DFT results

DFT (PBEsol) run on LiAu3 (Pm-3m), r2SCAN structure finished: ballistic conductance per area (across the (001) plane) = 0.563 ×10¹⁵ S/m², ballistic conductance per area (across the (110) plane) = 0.602 ×10¹⁵ S/m², ballistic conductance per area (across the (111) plane) = 0.605 ×10¹⁵ S/m²
PBEsol ΔSCF on HSE06 geometries run on HfO₂/SiO₂/Si₀.₇₅Ge₀.₂₅(001) (channel strained to Si), Si atom (bonded to 1 H at 1.46 Å and 3 O at 1.61 to 1.62 Å; bonded to the added H; 2.9 Å into the amorphous SiO2 from the SiO2/HfO2 interface nearest the channel's upper face) at interstitial H (charge -1; 2.2 Å into the amorphous SiO2 from the Si0.75Ge0.25/SiO2 interface at the channel's upper face) in a stack (remark: atoms' shifts narrowly missed their lab check; one small model of the interface; the alloy is an ordered stand-in; includes a wider rearrangement of the stack; atoms move off their sites; the frozen core made Si's shifts 12% too large in test molecules; includes this model's interface dipole) finished: core-level Si 2p binding-energy shift (relative to the mean line inside the Si0.75Ge0.25 without the defect) = 2.79 eV, initial-state part of the Si 2p shift (relative to the mean line inside the Si0.75Ge0.25 without the defect) = 0.72 eV, final-state (screening) part of the Si 2p shift (relative to the mean line inside the Si0.75Ge0.25 without the defect) = 2.07 eV
HSE06 on r²SCAN geometries run on cubic cadmium sulphide (CdS) (F-43m), intrinsic SF on (111), repeated every 47 Å finished: calculated band gap without the fault = 2.108 eV
HSE06 hybrid DFT run on Mo-doped monoclinic HfO₂ (P21/c) with 12.5% of cation sites doped and charge-compensating cation vacancies on 6.25% of cation sites, stress-free, one quasi-random Hf26Mo4O64 cell (remark: not checked against measurements) finished: calculated band gap (counting any defect levels) = 3.3 eV
r2SCAN meta-GGA run on amorphous 1:3:2 indium-gallium-zinc oxide, Ga atom (bonded to 4 O; 2.42 Å from the defect) at interstitial H (charge +1; as a hydroxyl; nearest metals Ga at 2.4 Å, In at 2.7 Å, In at 2.7 Å, Ga at 3.0 Å and Zn at 3.3 Å) (remark: such values missed their lab check; a learned potential made the glass) finished: quadrupole coupling C_Q of ⁷¹Ga = -20.4 MHz, field-gradient asymmetry η = 0.47
r2SCAN meta-GGA run on monoclinic hafnia (P2₁/c), W_Hf, in its lowest form at each charge (remark: the supercell may bias an open shell's anisotropy; not checked against measurements) finished: lowest principal value of the elastic dipole (positive if it expands the crystal) (charge 0) = -4.9 eV, middle principal value of the elastic dipole (positive if it expands the crystal) (charge 0) = -3.9 eV, highest principal value of the elastic dipole (positive if it expands the crystal) (charge 0) = -1.6 eV
ωB97M-V//ωB97X-D3(BJ) run on gas-phase dissociation AuMe(PF3)⁻ → AuMe + PF3⁻ (remark: not checked against measurements) finished: dissociation energy at 0 K = 2.25 eV
PBE0-D3(BJ) run on gaseous BiCl2(OEt) finished: dipole moment = 2.69 D, HOMO energy = -8.16 eV, calculated HOMO-LUMO gap = 6.31 eV, zero-point energy = 189.0 kJ/mol, standard entropy at 298 K = 413 J/(mol K), harmonic wavenumber of the strongest infrared band = 1084 cm-1
r²SCAN molecular dynamics run on α-quartz SiO2(10-10) with 7.6 vicinal silanols per nm², recoil ejection of OH from the surface, kick along the outward normal to the group OH as a whole, which has 1 O-Si bond to the surface and whose O lies 0.01 Å below the highest atom, 1.31 nm² cell at 0 K, one trajectory after a recoil of 7.778 eV finished: kinetic energy of the OH along the normal (at 5.97 fs) = 5.99 eV, kinetic energy of the OH along the normal (at 13.09 fs) = 3.65 eV, kinetic energy of the OH along the normal (at 21.87 fs) = 2.00 eV, kinetic energy of the OH along the normal (at 33.87 fs) = 1.14 eV, kinetic energy of the OH along the normal (at 48.87 fs) = 0.77 eV, kinetic energy of the OH along the normal (at 66.87 fs) = 0.60 eV
r²SCAN+rVV10//rev-vdW-DF2 run on atomic Al adsorbed on Al/Ir-terminated IrAl(110) (remark: the same calculation in rev-vdW-DF2 missed its lab check) finished: formation energy (against Al(s)) = -0.91 eV
HSE06 (partly with r²SCAN force constants) + T-matrix and Boltzmann transport run on wurtzite AlN (P63mc), Gd on Al's site, neutral, 1e20 defects/cm³ (remark: the same calculation in r2SCAN missed its lab check) finished: lattice thermal conductivity at 300 K (perpendicular to c) = 112 W/(m K), lattice thermal conductivity at 300 K (along c) = 116 W/(m K)
LC-ωPBE-D3(BJ)/SMD//B3LYP-D4 with no outer waters run on aqueous conversion of [As(OH)2(H2O)]⁺ (trigonal pyramidal, singlet) to [As(OH)2(H2O)2]⁺ (seesaw, singlet), balanced by liquid water (remark: not checked against measurements) finished: standard Gibbs energy change at 25 °C = 9.2 kJ/mol
r²SCAN+rVV10 run on amorphous SiBCN with 8% H (modelled as Si28B24N54C8H10), reaction Si-N + H2 → Si-H + H-N of one molecule with one Si-N bond, at one 1.9 Å bond picked for a low product, with the attacked Si bonded to 3 N and 1 C, and the leaving N to 1 B and 2 Si at angles of 103° and 154° to the bond, at the transition state (remark: the glass is a bond-switching model; other bonds change too) finished: Bader charge of the attacked Si = 2.70 e, Bader charge of the leaving N = -2.15 e, Bader charge of the molecule's attacking H = -0.08 e, Bader charge of the transferred H = 0.02 e
HSE06-D3(BJ)//r²SCAN+rVV10 run on LaCl₃ bulk (P63/m), etch reaction LaCl3(s) + CO(g) → LaCl3(CO)(g) (remark: only r2SCAN+rVV10 has a lab check's verdict) finished: overall reaction energy per atom removed = 3.16 eV
r²SCAN+rVV10//rev-vdW-DF2 run on the reaction SiH2N(CH3)2* → N(CH3)2* + SiH2* on Ni/Si-terminated NiSi(111) (remark: not checked against measurements) finished: reaction energy (each species adsorbed separately) = 0.07 eV
ωB97X-D3(BJ) run on gaseous MgCl(OMe)⁺, doublet, cation of: chloro(methoxo)magnesium finished: Mg-Cl distance = 2.122 Å, Mg-O distance = 1.958 Å, Cl-Mg-O angle = 178 degrees
PBE0-D3(BJ) on r²SCAN+rVV10 geometries run on amorphous Si₃₆N₂₂C₂₈H₅₄ (SiCN:H, [H] = 39 at.%), reaction Si-H + HCl → Si-Cl + H2 of one molecule with one Si-H bond, at one 1.5 Å bond picked for a low product, with the attacked Si bonded to 1 H, 1 N and 2 C, and the leaving H to 1 Si (remark: barely checked against measurements; the glass is a bond-switching model; probably about 0.2 eV too low, to judge by coupled cluster on molecules) finished: transition-state energy (relative to the free gas and the empty glass) = 0.90 eV, activation barrier (from the molecule's lowest state beside the bond) = 1.28 eV
a mean-field microkinetic model on r²SCAN+rVV10//rev-vdW-DF2 (worse than guessing on published processes) run on AB-type thermal ALD process for Ir on Ir(111) (A = [Ir(cod)(EtCp)], B = H₂), doses: 10 Pa for 2 s then 100 Pa for 10 s, with 5 s purges, cod: 1,5-cyclooctadiene (remark: this model missed its lab check; the model has no sink for the precursor's carbon, so any that stays limits growth; no growth of Ir, with solid C favoured; that may be false, as this functional puts deposition too far uphill) finished: net Ir growth per cycle (200 °C) = 0.00 atoms/nm²
RPBE on r²SCAN geometries run on tetragonal copper dialuminide (CuAl₂) (I4/mcm), Mn_Cu, rich limits set by the pure elements or spontaneous vacancies, ignoring other compounds (remark: not checked against measurements) finished: solution energy (Cu-rich, Mn from bulk Mn) = 0.27 eV, solution energy (Al-rich, Mn from bulk Mn) = -0.18 eV
DFT (PBEsol) run on wurtzite-type AlN with zinc substituted on 8.33% and zirconium on 8.33% of the cation sites, (0001) film at +3% biaxial strain, one quasi-random Al40Zn4Zr4N48 cell (remark: the same calculation in r2SCAN+rVV10 missed its lab check) finished: electromechanical coupling kt² = 22.0 %
scalar-relativistic ωB97M-V run on neutral Cr atom interacting with a neutral Ge atom in vacuum, lowest electronic state found, relative to the separate atoms (remark: not checked against measurements) finished: interaction energy (2 Å apart) = -0.203 eV, interaction energy (2.2 Å apart) = -1.066 eV
r²SCAN+rVV10 run on Si(100)-(2×1), with one H on each dimer atom, reaction Si-H* + Mo(cht)(CO)3 → Si-Mo(CO)3(cht·H)* (Mo(cht)(CO)3 = tricarbonyl(cycloheptatriene)molybdenum), 1.18 nm² cell finished: length of the new H-C bond in the product = 1.16 Å, length of the new Mo-Si bond in the product = 2.66 Å
r²SCAN+rVV10//rev-vdW-DF2 run on reaction CH₃NC(CH₂)NCH₃* → CH₃NCCH₂* + CH₃N* on Si-terminated IrSi(011) (axes b < a < c) (remark: not checked against measurements) finished: reaction energy (each species adsorbed separately) = 0.08 eV
RPBE//rev-vdW-DF2 run on surface reaction CH₃CH(CH)NC(CH₃)O_ads → CH₃CH(C)NC(CH₃)O_ads + H_ads on single-crystal Co(0001) finished: activation barrier from the adsorbed reactant = 0.51 eV